Simulation summary

With HSE06, we obtain for Rh at the Hf position (Rh_Hf) in o-HfO2 [Pca21] (remark: less sure for a partly filled d or f shell; the host's gap may be too narrow) a (+/0) defect level above the top of the valence band of 1.08 eV, a (+/0) defect level below the bottom of the conduction band of 5.02 eV, a (0/−) defect level above the top of the valence band of 1.92 eV, a (0/−) defect level below the bottom of the conduction band of 4.17 eV, a (−/2−) defect level above the top of the valence band of 3.66 eV and a (−/2−) defect level below the bottom of the conduction band of 2.43 eV. With r2SCAN+rVV10, we obtain for one Cl2 molecule in phosphosilicate glass (PSG) with P:Si = 1:8 (Si32P4O74 model) (at one cell's bottleneck, in a ring of 9 Si, 1 P and 10 O atoms, centred 2.17 Å from the nearest atom of the undisturbed glass, closest contact Cl to O 2.72 Å) (remark: not checked against measurements; the glass is a bond-switching model) a percolation barrier for permeation through the glass, measured from the free gas of 1.13 eV, an E_a for diffusion (highest transition state on the easiest route through the glass vs. the most stable site) of 1.57 eV and a zero-point energy correction to the permeation barrier of 0.04 eV. With r2SCAN+rVV10, we obtain for the reaction Ga(CH3)3(g) → Ga(CH3)2* + CH3* (dissociative adsorption; Ga(CH3)2 goes to the P atom and CH3 to the In atom) at two top atoms that face each other across a trough (bare In and bare P) on clean (110) InP (simulation cell of area 1.47 nm²) (remark: this method missed its lab check on barriers) an E(TS) − E(adsorbed reactants) of 0.08 eV, a ΔE‡ relative to separated reactants of -1.16 eV, a reverse activation energy of 0.02 eV and an effective activation barrier E_eff (maximum height of any state above any preceding state) of 0.08 eV. With HSE06 on r2SCAN+rVV10 geometries, we obtain for magnesium and titanium co-doped Al0.75Sc0.25N, rocksalt phase, at 8.33% and 8.33% of the cation sites, respectively (stress-free, Al28Sc12Ti4Mg4N48 SQS supercell, one configuration) (remark: not checked against measurements) a VBM position with the wurtzite VBM as zero, anion-aligned of 0.68 eV and a ΔE_c relative to wurtzite (anion-aligned) of -0.54 eV. With r2SCAN+rVV10, we obtain for a loss peak (mostly the antisymmetric N-H stretch of weakly hydrogen-bonded NH2 bonded to Si) in the infrared difference spectrum (after less before, reacting groups only, field normal to the surface, 20 cm-1 line width) of the step N-H* + SiCl4 → N-SiCl3* + HCl on NH2/NH-terminated β-Si3N4(0001) (6.0 NH2 nm⁻², 6.0 NH nm⁻²) (simulation cell of 1.5 nm²) (remark: such values missed their lab check in r2SCAN+rVV10; the product may have lower forms) a vibrational frequency in the harmonic approximation of 3601 cm⁻¹. Calculations on Si on Y's site next to interstitial O in cubic Y2O3 [Ia-3] (in its lowest form at each charge) with HSE06 (remark: not checked against measurements) yield a thermodynamic transition level ε(+1/-1) relative to the valence band maximum at a hydrostatic volumetric strain of -1.5% of 1.859 eV, a thermodynamic transition level ε(+1/-1) relative to the valence band maximum at a hydrostatic volumetric strain of +1.5% of 1.760 eV, a charge transition level ε(+1/-1) relative to the VBM at -2% biaxial strain in the (001) plane, most favorable defect orientation of 1.851 eV, a charge transition level ε(+1/-1) relative to the VBM at +2% biaxial strain in the (001) plane, most favorable defect orientation of 1.684 eV, a (+1/-1) charge transition level above the VBM at -1% strain under uniaxial stress along [110], most favorable defect orientation of 1.795 eV and a (+1/-1) charge transition level above the VBM at +1% strain under uniaxial stress along [110], most favorable defect orientation of 1.766 eV. With spin-polarized r2SCAN+rVV10 on geometries relaxed without spin, we obtain for a shorted metal-ferroelectric-metal structure of Pca2_1 Hf0.5Zr0.5O2(001) with O-terminated IrO2(100) as top and bottom electrodes (8 cation planes thick, ordered alloy, rutile IrO2 strained to fit the film, abrupt single-domain model, polarization counted from cubic fluorite, with 1/2 O added for each outermost cation at its top interface, polarized toward the top interface) (remark: the same calculation in HSE06 missed its lab check; an electrode reconstructed) a Schottky barrier for electrons Φ_Bn (P away from the contact) of 3.69 eV, an electron barrier height for polarization directed toward the interface of 4.44 eV, a hole SBH at the interface on the tail side of the polarization vector of 0.97 eV and a φ_Bp at the interface where P points from the film into the electrode of 0.21 eV. Calculations on the gas-phase silylation Sc(Me-amd)3 + SiH4 → Sc(Me-amd)2(SiH3) + HMe-amd (HMe-amd: N,N'-dimethylacetamidine, Me-amd: N,N'-dimethylacetamidinate) with PBE0-D3(BJ)//ωB97X-D3(BJ) (remark: not checked against measurements) yield an enthalpy of reaction at 298 K of 157.5 kJ/mol.